C$_{18}$H$_{16}$N$_2$O$_4$ in #2, under biaxial strain of -3% in the (100) plane, other dimensions fixed by rVV10 (remark: doubtful) → effective mass of electrons 2.91 m₀
LiH$_3$O$_2$ in #12, +1.5% biaxial strain parallel to (001) by DFT-LDA → effective mass of electrons 0.53 m₀
HgCd$_7$SeTe$_7$ in #25 by DFT (PBEsol) (remark: doubtful: the gap is so narrow that the bands may be inverted) → effective mass of electrons 0.03 m₀
15R-SiC, uniaxial strain ∥ [1$\bar{1}$00]: -0.8% by GFN1-xTB (tight binding) (remark: doubtful) → effective mass of electrons 0.55 m₀; vs measured: unstrained SiC (15R, R3m): electron mass = 1 m_e
GeSi$_5$ in #155 by DFT (PBEsol) (remark: doubtful: the gap is so narrow that the bands may be inverted) → effective mass of electrons 0.27 m₀
Au$_3$YLa$_2$O$_6$ in #12 by BLYP (remark: doubtful) → effective mass of electrons 0.44 m₀
GaInCu$_2$S$_4$ in #121, 6 GPa by TASK → effective mass of electrons 0.22 m₀
BiScS$_3$ in #161, -2% biaxial strain parallel to (0001) by r2SCAN meta-GGA → effective mass of electrons 0.67 m₀
chalcopyrite MgGeP$_2$, under biaxial strain of +3% in the (001) plane, other dimensions fixed by SCAN (remark: doubtful) → effective mass of electrons 0.37 m₀
C$_6$H$_{18}$N$_8$O$_6$Se$_2$ in #2 by rVV10 → effective mass of electrons 2.16 m₀
Kr in Fm-3m, at 6 GPa by HISS → effective mass of electrons 0.35 m₀; vs measured: Kr (solid, Fm-3m) at ambient pressure: electron mass = 0.5 m_e (from Wannier series of methyl iodide impurity, impurity absorption spectra)
InP, shear strain of +2.25% between the [001] and [110] directions by HSE06 hybrid DFT → effective mass of electrons 0.08 m₀; vs measured: unstrained InP (F-43m): electron mass = 0.077 m_e (conductivity)